Calculations on H at the Σ7(321)[-111] symmetric tilt GB in fcc Cu (interstitial segregant, 4.18 atoms/nm² of boundary) with PBEsol + Landauer transport (remark: the same calculation in r2SCAN missed its lab check on pure metals' clean boundaries; may not be converged) yield a specific resistance added to the clean boundary's of 0.091 fΩ m², a specific resistance of 0.246 fΩ m², a mean electron reflection probability of 22.0 % and a Landauer conductance per area of 0.8945 ×10¹⁵ S/m².

Calculations on Al at the Σ5 (310)[001] symmetric tilt grain boundary in bcc Mo (substituted for Mo, areal solute concentration 6.37 atoms/nm²) with r2SCAN + Landauer transport (remark: this method missed its lab check on pure metals' clean boundaries; the solute changed the boundary's structure; may not be converged) yield a specific resistance added to the clean boundary's of 0.944 fΩ m², a specific resistance of 1.61 fΩ m², a mean electron reflection probability of 66.4 % and a Landauer conductance per area of 0.4122 ×10¹⁵ S/m².

With PBEsol + Landauer transport, we obtain for Mn substituting for Al at the Σ5 (310)[001] symmetric tilt grain boundary in CsCl-type NiAl (1.29 solute atoms per nm²) (remark: the same calculation in r2SCAN missed its lab check on pure metals' clean boundaries; what a magnetic solute adds depends strongly on the functional; may not be converged) a specific resistance added to the clean boundary's of 0.038 fΩ m², a specific resistance of 0.594 fΩ m², a mean electron reflection probability of 37.4 % and a Landauer conductance per area of 0.6298 ×10¹⁵ S/m².

Calculations on P at the Σ3 (112)[1-10] symmetric tilt grain boundary in fcc Rh (interstitial, 1.41 solute atoms per nm²) with PBEsol + Landauer transport (remark: the same calculation in r2SCAN missed its lab check on pure metals' clean boundaries; may not be converged) yield a specific resistance added to the clean boundary's of -0.016 fΩ m², a specific resistance of 0.370 fΩ m², a mean electron reflection probability of 45.9 % and a Landauer conductance per area of 1.242 ×10¹⁵ S/m².